Computed values

According to dielectric-dependent r²SCAN hybrid on r²SCAN geometries, the c-type threading dislocation in ZnO (zinc(II) oxide) [#186] (b = [0001], line direction [0001], lowest-energy core found, dislocation dipole with 19 Å core separation) (remark: the same calculation in HSE06 missed its lab check; the double 6 ring is named only for its starting structure) has an energy of the highest occupied state above the bulk valence band maximum, for a bulk band gap of 3.36 eV of 0.12 eV and a lowest unoccupied level relative to the bulk VBM (bulk band gap 3.36 eV) of 3.24 eV.
At the r²SCAN level, the Frank partial bounding an intrinsic stacking fault in Si (elemental silicon) [#227] (b = 1/3⟨111⟩, line direction ⟨110⟩, stacking fault on (111), lowest-energy core structure found, dislocation dipole array with core separation 16 Å) (remark: the same calculation in HSE06 missed its lab check) shows a highest occupied electronic state of the two cores, referenced to the bulk valence band edge (bulk E<sub>g</sub> = 0.77 eV) of 0.06 eV and an energy of the lowest empty state with respect to the top of the bulk valence band, taken over both cores, at a bulk energy gap of 0.77 eV of 0.38 eV.